trigonal InSiTe<sub>3</sub> in P-31m, no. 162, Fe substitutional on In, 1-in-6 replacement by MACE-MPA-0 (machine-learned potential) (remark: doubtful: it includes the strain energy of another functional's geometry) → ΔE<sub>sub</sub> 1.33 eV
trigonal BaS<sub>3</sub>Sc<sub>2</sub> in P-3m1, no. 164 by vdW-DF3-opt2 (remark: doubtful: it includes the strain energy of another functional's geometry) → formation enthalpy -2.10 eV per atom
tetragonal NbO<sub>6</sub>Ta<sub>2</sub> in P4<sub>2</sub>/mnm, no. 136 by PBEsol+DMFT → largest paramagnetic-state d-shell local moment at long times 0.395 Bohr magnetons, maximum instantaneous local moment of a d shell 1.452 Bohr magnetons, quasiparticle mass enhancement 1/Z 1.486
Pt2PdGe in Fmmm, Cu substituting for Pt (13-fold site), 1 in 16 by r²SCAN → lattice parameter a 7.667 Å, lattice parameter b 7.759 Å, cell parameter along the c axis 8.068 Å, mean distance between the dopant and its 13 nearest neighbours 2.784 Å, volume change per atom -0.660 %
hexagonal BP<sub>2</sub>Ru<sub>3</sub>Sc<sub>3</sub>(10-10) surface in P-62m, no. 189, 5.6 Å thin film by HSE (remark: doubtful: it includes the strain energy of another functional's geometry) → surface formation energy 2.30 J/m²
MgCuP in P-62m by GGA-PBEsol → atomic volume 14.4 Å^3/atom
rhombohedral CSi<sub>3</sub>Sn in R3m, no. 160 by PET-OMat-S (machine-learned potential) → formation enthalpy 0.45 eV per atom
monoclinic As<sub>3</sub>Ga<sub>6</sub>PSb<sub>2</sub> in C2, no. 5 by r²SCAN → lattice parameter a 5.786 Å, lattice parameter b 17.35 Å, cell parameter along the c axis 5.785 Å
tetragonal Al<sub>3</sub>Fe<sub>4</sub>V in P4/mmm, no. 123, Cd substitutional on Al (site 2 of 2), 1-in-12 replacement by GGA-PBEsol → lattice parameter a 2.844 Å, cell parameter along the c axis 11.51 Å, mean distance between the dopant and its 8 nearest neighbours 2.595 Å, volume change per atom 1.946 %
hexagonal CrSc<sub>6</sub>Te<sub>2</sub> in P-62m, no. 189, S substitutional on Te, 1-in-6 replacement by r²SCAN → ΔE<sub>sub</sub> -0.49 eV
rhombohedral Sc<sub>2</sub>Zn<sub>2</sub>Zr<sub>3</sub> in R3m, no. 160, Mg substitutional on Zn (next to 4 Sc, 3 Zn and 4 Zr), 1-in-8 replacement by BEEF-vdW (remark: doubtful: the average over energy may be far from the value at the Fermi level itself, and can even change the other way) → electronic density of states near the Fermi level (within about 0.4 eV) 0.804 states/eV per atom
rhombohedral Cd<sub>3</sub>Mg<sub>2</sub>S<sub>4</sub>Se(11-20) surface in R3m, no. 160, 8.2 Å thin film by MS-PBEl → electron affinity 3.56 eV
tetragonal Fe<sub>4</sub>PdPt<sub>3</sub> in P4/mmm, no. 123, neutral Pt on the Fe site, 32-atom cell, chemical potentials of the pure elements by GGA-PBEsol → formation energy E<sub>f</sub> 0.07 eV
ferroelectric lithium tantalate in R3c, no. 161, Nb substitutional on Li, 1-in-8 replacement by vdW-DF2 (remark: doubtful: it includes the strain energy of another functional's geometry) → ΔE<sub>sub</sub> 3.74 eV
Sc4Pt2PdAg in R-3m by HISS → electronic density of states near the Fermi level (within about 0.4 eV) 0.462 states/eV per atom
NiAl2O4 in I41/amd, Sb substituting for Al, 1 in 8 by GGA-PBEsol → lattice parameter a 5.808 Å, cell parameter along the c axis 8.138 Å, mean distance between the dopant and its 6 nearest neighbours 2.015 Å, volume change per atom 4.411 %